Ga2Ag2SeS3 in C2, No. 5, neutral v(Ag) defect
functional: r²SCAN+rVV10 with the RPA's correction
RPA-corrected E_f(V_Ag): 1.12 eV